First-principles data

O_i defect in amorphous In-Ga-Zn oxide, cation ratio In:Ga:Zn = 4:2:3 (at a site where it rests at charge 0 as a peroxide ion, with O bonded to Ga at 1.89 Å, Zn at 2.09 Å, and O bonded to Ga at 2.05 Å, Zn at 2.25 Å, In at 2.40 Å, Fermi level at the conduction band minimum, against ½O2) was studied in DD-PBE0 (remark: a learned potential made the glass; not checked against measurements, and a related check on crystals missed; a single hole may be bound too weakly; one site in one model), where its defect formation energy E^f[X^q] for q = -1 equals 0.68 eV.